Computed values

Task: estimate the DFT-PBEsol result for HgLiCsF<sub>6</sub> (P312, #149).
Answer: lattice constant a 5.455 Å, lattice constant c 6.487 Å, density 4.513 g/cm3, mean nearest-neighbour distance 2.146 Å and minimum interatomic distance 2.042 Å

Task: estimate the DFT-r2SCAN result for a (100) film of LaRhSb2 (about 13 Å thick (on the ordered crystal's own axes)).
Answer: WF 3.66 eV

Q: What does DFT-r2SCAN give for a Co dopant on a Fe site (CoFe) in L12 Fe<sub>3</sub>Ge (1 of 24 replaced)?
A: The lattice constant a is 3.666 Å, the average nearest-neighbor distance at the 12-coordinate dopant site is 2.586 Å and the relative change in mean atomic volume is 0.016 %.

Q: What does DFT-r2SCAN give for SrRuTeO6 (P312) (remark: doubtful)?
A: The computed largest energy gap near the Fermi level is 1.271 eV.

Task: estimate the MS-B86bl result for the SnInAu<sub>4</sub>Sb<sub>2</sub> (100) surface (I4/mmm, #139) (14.1 Å slab) (remark: doubtful).
Answer: D(E) averaged from about 0.2 eV below to about 0.2 eV above E<sub>F</sub> 0.482 states/eV per atom

Q: What does PET-MAD-S 1.6 (machine-learned potential) give for Ru<sub>4</sub>Ca<sub>4</sub>BC<sub>3</sub> (I4mm, #107)?
A: The formation energy is -0.12 eV/atom.

Task: estimate the DFT-PBEsol result for Sc5Ru4Au (P4/mmm) (remark: without LO-TO splitting).
Answer: ω<sub>max</sub>(Γ) 317 cm^-1

Task: estimate the optB88-vdW result for a neutral O interstitial defect (O<sub>i</sub>) in Ga<sub>4</sub>Ni<sub>3</sub>Sr<sub>3</sub> (R3m, #160) (30-atom simulation cell, with respect to the elemental phases) (remark: doubtful: it includes the strain energy of another functional's geometry).
Answer: formation energy E<sub>f</sub> -3.86 eV

Q: What does DFT-HSE06 give for a neutral vacancy on the Ni sublattice (VNi) in Ni<sub>2</sub>Pt<sub>2</sub>W (C2/m, #12) (30 atoms/cell)?
A: The D(E) averaged from about 0.4 eV below to about 0.4 eV above E<sub>F</sub> is 0.502 states/eV per atom.

Q: What does BEEF-vdW give for a (111)-oriented Cs2WBr6 surface (Fm-3m, No. 225) (t_film = 18.3 Å) (remark: doubtful: it includes the strain energy of another functional's geometry)?
A: The surface energy is 0.13 J/m2.

Task: estimate the DFT-PBEsol result for the CuPt<sub>2</sub>Hf (100) surface (I4/mmm, #139) (4.0 Å slab) (remark: doubtful).
Answer: D(E) averaged from about 0.2 eV below to about 0.2 eV above E<sub>F</sub> 0.768 states/eV per atom

Task: estimate the DFT-PBEsol result for the CoZrGe (010) surface (Pnma, #62) (3.9 Å slab).
Answer: D(E) averaged from about 0.2 eV below to about 0.2 eV above E<sub>F</sub> 1.024 states/eV per atom

Q: What does DFT-PBEsol give for a slab cut parallel to the (110) plane of Zn<sub>2</sub>AuLa<sub>3</sub> (thickness ~8 Å, Cu replacing the outermost Au atoms)?
A: The computed E<sub>g</sub> is 0.00 eV.

Q: What does DFT-r2SCAN give for a Si dopant on an Al site (SiAl) (site 3 of 4) in Al<sub>8</sub>Hf<sub>3</sub>Sc (P3m1, #156) (1 of 24 replaced)?
A: The ΔE<sub>sub</sub> is 0.16 eV.

Task: estimate the rVV10 result for Cl substituting for Se (site 4 of 4) in Se2F (P1) (4.17% Cl).
Answer: total spin magnetic moment of the cell 0.998 μB and largest atomic spin magnetic moment 0.202 μB

Q: What does DFT-PBEsol give for Zn substituting for Al in Pt4Pd3Al (C2/m) (1 in 4)?
A: The ΔE<sub>sub</sub> is 1.49 eV.